First-principles data

r2SCAN+U+rVV10 shifted to the HSE06 gap gives chromium rhenium oxide (CrRe$_{2}$O$_{8}$) (C2/m, monoclinic) an onset of direct absorption at 10 per μm of 1.29 eV and an efficiency of an ideal solar cell 0.5 μm thick by direct absorption of 25.8 %.